Computed values

Q: What does HSE06 + spin-orbit coupling give for CaZnPb (space group P6₃mc)?
A: The intrinsic carrier conc. (T = 300 K) is 3.4e+20 cm^-3, the intrinsic carrier conc. (T = 600 K) is 3.6e+20 cm^-3 and the intrinsic carrier conc. (T = 900 K) is 3.9e+20 cm^-3.